First-principles data

compound	system	method	remark	Hf 4f7/2 relative binding energy (substrate line set to zero) [eV]
clean (-111) face of HfO2 in the monoclinic phase	surface Hf atom (bonded to 6 O, and to C of the adsorbate; 1.4 Å below the adsorbate-free surface's top heavy atom) beside intact adsorbed acetylacetone (enol), coverage 0.76 × 10¹⁴ cm⁻²	HSE06 ΔSCF on r²SCAN+rVV10 geometries	its lab check passed, but had no case like this; at best metastable, as a reacted form is lower; less sure for a transition metal in a compound	0.02